Calculated properties

Compound & Case & Theory & ΔH$_r$ at 298 K [eV] \\
\hline
reaction 2 Ni(acac)2(g) + 7/2 [AlCl3]2(g) + 13/2 H2(g) → Ni2Al3(s) + 4 Al(acac)Cl2(g) + 13 HCl(g) & acac: acetylacetonate & CCSD(T) with measured sublimation enthalpies and rev-vdW-DF2's formation energy of the solid & 5.14 \\